{"compound": "YHf2N3", "space_group": "P-3m1", "system": "uniaxial [0001] strain of -2%", "method": "GGA-PBEsol", "volume [Å^3/atom]": 12.1}
{"compound": "Mg4Sn3GeP8", "space_group": "P1", "method": "DD-PBE0", "calculated smallest valence-to-conduction band gap at the same k-point [eV]": 2.196}
{"compound": "HgB2C8N8", "space_group": "P-3m1", "method": "PBEsol+D3(BJ)", "calculated energy band gap [eV]": 4.43}
{"compound": "CsBiSeTe", "space_group": "R3m", "method": "HSE", "effective mass of electrons [m_e]": 0.17}